Crystal, Space group, System, Method, Remark, Result, experiment
nickel silicide Ni2Si, #225, -, GGA-PBE, -, bulk elastic modulus 166 GPa, "Ni2Si (orthorhombic Pbnm, Pnma): bulk modulus = 147 GPa (x-ray diffraction)"
rock-salt LaAs, #225, +1.5% [110] uniaxial strain, GGA-PBEsol, without LO-TO splitting, highest Γ-point phonon frequency 133 cm-1, -
PdAu3, C2/m, -, EAM (force field), -, V/N 16.4 Å³ per atom, -
CdGe2SnO5, #156, -, r2SCAN+rVV10, -, DOS within ~0.2 eV of E_F 0.082 states/eV per atom, -
SnGeSi2O8, Imm2, at 15 GPa, GGA-PBEsol, -, lattice constant a 6.046 angstrom; b lattice parameter 6.172 angstrom; c-axis lattice parameter 5.705 angstrom; mass per unit volume 5.857 g/cm3; mean nearest-neighbour distance 1.787 angstrom; minimum first-shell coordination distance d_min of O 1.742 angstrom, -
antifluorite Li2S, #225, +1.2% (110) biaxial strain, PBE0@PBE, -, calculated band-gap energy 4.97 eV, -
ordered Sn0.5Si0.5O2, #216, -, PBE+U, -, calculated direct band gap 2.796 eV, -
M'-YTaO4, -, -, GGA-PBEsol, -, ΔE relative to P-4m2 -203.6 meV atom⁻¹, -
platinum selenide PtSe2, -, two-dimensional crystal, GGA-PBE, -, calculated band-gap energy 1.37 eV, -
Co2SSb2O, #6, -, GGA-PBE, -, minimum first-shell coordination distance d_min of S 2.211 angstrom; longest S–neighbour distance in the first coordination sphere 2.484 angstrom, -
Ni6SbSe2, #107, lattice parameters set to Ni6SbTe2 values, LDA, -, DOS within ~0.2 eV of E_F 0.841 states/eV per atom, -
TaW3S2Se6, #6, -, LDA, doubtful: it includes the strain energy of another functional's geometry, E_form -0.74 eV per atom, -
Zn4S2SeTe, #156, +3% [0001] uniaxial strain, HSE06@PBE, -, calculated direct band gap 0.994 eV, -
InGaN2, P3m1, -1% uniaxial strain along [0001], GFN1-xTB (tight binding), -, V/N 14.9 Å³ per atom, -
Ge3S2Se2Te2, #12, -, rev-vdW-DF2, -, mass per unit volume 5.359 g/cm3; mean nearest-neighbour distance 2.533 angstrom; lattice constant a 14.01 angstrom; b lattice parameter 3.371 angstrom; c-axis lattice parameter 9.593 angstrom; interaxial angle β in the conventional cell 108.0 deg, -
hafnium tantalum oxide HfTaO4, #14, -, GGA-PBE, -, E_form -3.00 eV per atom, -